First-principles data

tantalum niobium oxide TaNbO5 [P21/m], neutral point defect V(Ta), 28-atom cell
functional: r2SCAN
M_tot per cell: 3 μB
largest atomic spin magnetic moment: 0.621 μB